DFT results

an added sulfur atom in amorphous Ta2N (in one cell, at the highest saddle of the easiest endless path, with nearby atoms Ta 2.25, Ta 2.34, Ta 2.38, Ta 2.44, Ta 2.53, Ta 2.78 Å away, without zero-point energy) was studied in r2SCAN meta-GGA (remark: not checked against measurements; a most stable site has a host atom moved to another place, and a lower one may have been missed; an unconverged hop may be higher; for H in metallic glasses such barriers are mostly above the measured ones; a learned potential made the glass), where its activation energy of diffusion equals 3.49 eV.

Within PBEsol on rescaled r²SCAN geometries, an added nitrogen atom in amorphous Ta50Si20N30 (in one cell, at the highest saddle of the easiest endless path, with nearby atoms Si 1.70, Si 1.78, Ta 2.11, Ta 2.19 Å away, without zero-point energy) (remark: not checked against measurements; the glass itself settled at a site, which makes this unsure; exchange with the host's own atoms wasn't searched, and may be easier; for H in metallic glasses such barriers are mostly above the measured ones; a learned potential made the glass) is found to have an activation energy of diffusion of 2.55 eV.